| compound | system | functional | r(Zn–O_leaving) [Å] | imaginary frequency magnitude [cm-1] | r(Zn–Br, forming) [Å] | angle between the incoming and leaving groups at the reaction center [degrees] |
|---|---|---|---|---|---|---|
| first transition state in the aqueous cleavage of the Zn-O bond of Zn(OH)(H2O)2-OZn(OH)(H2O)2 (a cluster model of an oxide of In, Ga, Zn or Sn, such as IGZO or ITO) by HBr | 3 further explicit waters, etchant at 1 mol/L, its parts already together, a path on which the metal first binds the new group; at this point: Zn-Br forms | B3LYP-D4/C-PCM | 1.998 | 56 | 3.096 | 81 |